compound & case & functional & remark & result \\
\hline
exchange reaction WO$_2$Cl$_2$(g) + Zn(C$_2$H$_5$)$_2$(g) → WO$_2$(C$_2$H$_5$)Cl(g) + Zn(C$_2$H$_5$)Cl(g) & - & PW6B95-D3(BJ)//ωB97X-D3(BJ) & not checked against measurements & reaction enthalpy at 298 K -53.8 kJ/mol \\
the gas-phase reaction Rh(EtCp)(chd) → Rh(cyclo[CH2CHCHCHCHCH]) + cyclo[C(CH2CH3)CHCH2CHCH] & chd: 1,3-cyclohexadiene & r2SCAN-D4//PBE0-D3(BJ) & not checked against measurements; a ground state's spin is unsure & reaction enthalpy at 298 K 356.3 kJ/mol \\
gas-phase reaction BH2(NEtMe) → BH2(NHMe) + C2H4 & - & CCSD(T)//PBE0-D3(BJ) & not checked against measurements & reaction enthalpy at 298 K 79.3 kJ/mol \\
exchange reaction BF$_3$(g) + BCl$_3$(g) → BClF$_2$(g) + BCl$_2$F(g) & - & CCSD(T)//ωB97X-D3(BJ) & not checked against measurements & reaction enthalpy at 298 K 7.1 kJ/mol \\
the gas-phase ligand exchange SiCl(CH3)3 + Zn(C2H5)2 → SiCl(CH2CH3)(CH3)2 + Zn(C2H5)(CH3) & - & PW6B95-D3(BJ)//ωB97X-D3(BJ) & not checked against measurements & reaction enthalpy at 298 K -10.1 kJ/mol \\
the gas-phase insertion WO2Cl2 + SiCl2 → WO2(SiCl3)Cl & - & ωB97M-V//ωB97X-D3(BJ) & this method missed its lab check on transition metals' reaction enthalpies & reaction enthalpy at 298 K -104.0 kJ/mol; Gibbs energy of reaction at 100 °C and 1 bar -41.7 kJ/mol; Gibbs energy of reaction at 200 °C and 1 bar -23.7 kJ/mol; Gibbs energy of reaction at 300 °C and 1 bar -5.7 kJ/mol; Gibbs energy of reaction at 400 °C and 1 bar 12.3 kJ/mol \\
the gas-phase protolysis SnCl4 + CH3OH → Sn(CH3O)Cl3 + HCl & - & CCSD(T)//ωB97X-D3(BJ) & - & reaction enthalpy at 298 K 44.5 kJ/mol \\
gas-phase ligand exchange Al(CH3CH(CH3)O)(CH3)2 + BH3 → AlH(CH3)2 + BH2OCH(CH3)2 & - & r2SCAN-D4//ωB97X-D3(BJ) & not checked against measurements & reaction enthalpy at 298 K -14.8 kJ/mol \\